{"formula": "GaGe₂Bi", "sg": "I4̄2d, No. 122", "xc": "DFT-HSE06", "computed band gap [eV]": 0.0}
{"formula": "silver mercury fluoride (AgHg₄F₁₀)", "sg": "C2/m, No. 12", "xc": "DFT-r2SCAN", "computed band gap [eV]": 0.8}
{"formula": "cesium zinc arsenide (CsZnAs)", "sg": "P6̄m2, No. 187", "xc": "DFT-HSE06", "computed band gap [eV]": 1.1}
{"formula": "lanthanum europium iodide (LaEuI₄)", "sg": "C2/c, No. 15", "xc": "DFT-HSE06", "remark": "HSE06's gap comes out well under the semilocal one, so its electrons may have settled in another state", "computed band gap [eV]": 0.0}
{"formula": "strontium niobium oxide (SrNb₄O₁₁)", "sg": "P6₃22, No. 182", "xc": "DFT-HSE06", "computed band gap [eV]": 4.2}
{"formula": "MgHSe", "sg": "C2/m, No. 12", "xc": "DFT-HSE06", "computed band gap [eV]": 4.2}
{"formula": "LiCuV4O12", "sg": "C2", "xc": "DFT-HSE06", "computed band gap [eV]": 2.1}
{"formula": "Zn2MnNpO6", "sg": "R-3", "xc": "r2SCAN+U", "computed band gap [eV]": 0.8}